Simulation summary

- CH3OH adsorbed on Si-terminated MnP-type RhSi(011) (axes b < a < c): rev-vdW-DF2 (remark: this method missed its lab check) adsorption energy (negative if bound) -0.90 eV, formation energy (against CH4(g), H2O(g) and H2(g)) 0.28 eV
- C2H2 on Si-terminated hexagonal MoSi2(10-11): r²SCAN+rVV10//rev-vdW-DF2 (remark: the same calculation in rev-vdW-DF2 missed its lab check) adsorption energy (negative if bound) -2.99 eV, formation energy (against CH4(g) and H2(g)) 1.92 eV
- adsorbed CH2 on hydroxylated anatase-TiO2(001), 4.7 terminal OH/nm², coverage 0.78 per nm², intact: RPBE-D3//r²SCAN+rVV10 (remark: not checked against measurements; the real surface's reconstruction is left out; at best metastable, as a reacted form is lower in r2SCAN+rVV10) adsorption energy (negative if bound) -2.41 eV
- adsorbed Al(Me-amd)(CH3)2 on Al3Sc(111) with Al/Sc termination, Me-amd: N,N'-dimethylacetamidinate: rev-vdW-DF2 (remark: this method missed its lab check) adsorption energy (negative if bound) -1.32 eV, formation energy (against Al(s), CH4(g), NH3(g) and H2(g)) 3.27 eV
- HF adsorbed on GaN(0001), with three Cl for every four top Ga atoms, coverage 0.95 per nm², intact: ωB97M-V//r²SCAN+rVV10 (remark: not checked against measurements; distant slab atoms move, so it may depend on the cell's size; the slab has an unscreened polarization field) adsorption energy (negative if bound) -0.43 eV
- HCOOH adsorption on hydroxylated hexagonal La2O3(0001), OH coverage 10.0 nm⁻², coverage 0.83 per nm², intact: ωB97M-V//r²SCAN+rVV10 (remark: not checked against measurements; one of several forms of this termination; the surface is metastable, as it has a lower form; at best metastable, as a reacted form is lower in r2SCAN+rVV10; a bond of the surface opens) adsorption energy (negative if bound) -0.57 eV
- HF adsorbed on Si-terminated t-WSi2(112): rev-vdW-DF2 (remark: this method missed its lab check) adsorption energy (negative if bound) -0.26 eV
- WCl5 adsorbed on bare Cu(111), coverage 1.14 per nm², intact: r²SCAN+rVV10 (remark: this method missed its lab check) adsorption energy (negative if bound) -2.82 eV